Crystal, System, Method, Remark, Al 2p3/2 BE shift from the substrate signal [eV], Initial-state term of ΔEB(Al 2p3/2) relative to the substrate line [eV], Core-hole screening contribution to the Al 2p3/2 BE shift relative to the substrate signal [eV]
"AlN(10-10) with coadsorbed OH and H, one on each first-layer Al and N atom, respectively", "Al atom (bonded to 3 C, and to O of the surface) of intact adsorbed AlMe3, coverage 1.08 × 10¹⁴ cm⁻²", r2SCAN ΔSCF on r2SCAN+rVV10 geometries, "its lab check passed, but had no case like this; the surface is metastable, as it has a lower form", -1.44, -2.12, 0.68